formula	space group	system	functional	remark	result
H2O2* → OOH* + H* on Ir(111) at a MeCp precoverage of 1.9 nm⁻²	-	A = 1.61 nm²	RPBE//rev-vdW-DF2	the clean surface's cell may differ in width	coverage-induced shift of the transition-state energy from its clean-surface value, both relative to the gas phase -0.06 eV
reaction Al(CH3)2Cl* → Al(CH3)Cl* + CH3* on Al/Ir-terminated IrAl(110) precovered with 9.8 F per nm²	-	A = 1.02 nm²	harmonic transition-state theory on RPBE//rev-vdW-DF2	the surface itself rearranges; the layer rearranges into a higher form than its reference, and a lower one may exist; an adsorbed state may be short-lived; it may split as it lands; the layer has a lower arrangement that the search missed; the barrier may be too high, as the path starts above the reactants' lowest state; the saddle has no imaginary mode on a rigid slab; the search may have missed a lower arrangement of the layer; may include a further rebuilding of the surface; an earlier saddle may be higher; may be too fast, as any rise to the separated fragments isn't counted; further bonds break past the saddle	log10 of the forward rate constant in s⁻¹ at 200 °C 8.0; log10 of the forward rate constant in s⁻¹ at 300 °C 8.9; log10 of the forward rate constant in s⁻¹ at 400 °C 9.5
Al8SbAs7	F-43m	H interstitial, ordered phase of the alloy	DFT (r2SCAN)	-	Bader charge of the H atom in charge state +1 -0.45 e; Bader charge of the H atom in charge state -1 -0.81 e
chlorine-terminated silicon (100) in the 2×1 reconstruction (one Cl at each end of every dimer)	-	one impact of a neutral 35 eV Ar atom, normal-incidence trajectory aimed 0.1 Å off the highest atom (Cl), 0.10 Å from Cl at height 1.9 Å above the top and 0.67 Å from top-level Si, slab at 0 K	PBEsol on r²SCAN geometries	not checked against measurements; not converged with the k-mesh; one trajectory, not a mean	post-impact energy of the relaxed slab and all species leaving it, kinetic energy excluded, with respect to the original slab and the isolated projectile 8.00 eV
the aqueous conversion of [MoO(HPO4)(H2O)4] (distorted octahedral, singlet, ligand bound by 1 phosphoryl O, protonated at phosphoryl O) to [Mo(H2PO4)(OH)3(H2O)2] (octahedral, triplet, ligand bound by 1 phosphoryl O, protonated at phosphoryl O ×2)	-	balanced by liquid water; ligand, in any protonation state: phosphate	LC-ωPBE-D3(BJ)/SMD//B3LYP-D4 with no outer waters	not checked against measurements	ΔG⦵ at 25 °C -24.1 kJ mol⁻¹
wurtzite GaN with Be on 4.17% of the cation sites and Ge on 4.17% of the cation sites	-	stress-free, one quasi-random Ga44Be2Ge2N48 cell	DFT (r2SCAN)	not checked against measurements	open-circuit LA velocity along c, vL^D 8.19 km/s
Al2O3/4H-SiC(0001)	-	O atom (bonded to 3 Al at 1.90 to 1.93 Å; 2.5 Å from the defect's centre; 2.1 Å into the amorphous Al2O3 from the interface at the C face (000-1) of 4H-SiC) at an O vacancy (charge 0; 2.1 Å into the amorphous Al2O3 from the interface at the C face (000-1) of 4H-SiC) in a stack	r²SCAN ΔSCF on HSE06 geometries	atoms' shifts narrowly missed their lab check; one small model of the interface	core-level shift (CLS) of O 1s from its mean binding energy inside the pristine (defect-free) amorphous Al2O3 -0.72 eV
C	Fd-3m	Ge on C's site next to Mg on C's site, net spin 0 μB at charge 0 and 1 μB at charge -1	DFT (r2SCAN)	it has rearranged away from the named sites; such values missed their lab check	emission FWHM at 0 K for hole capture in charge state -1 0.47 eV